DFT results

r2SCAN predicts that Si: the Si(001) surface with 3 F added, structure 6307ec has an E − E_start of -2.19 eV.